Computed values

crystal  symmetry  theory  remark  formation energy referenced to the Fm-3m phases of NaF and NaBr [meV per atom]
Na4BrF3  Pm-3m, #221  PET-MAD-S 1.6 (machine-learned potential)  doubtful: the cell and its end members may not have kept one structure  226.0